When a (11-20) film of ordered Ga₀.₅Al₀.₅As (~8 Å thick ({110} of the parent cubic lattice), outermost As replaced by Sb) is calculated with HSE06@PBE, the calculated band gap is 1.03 eV.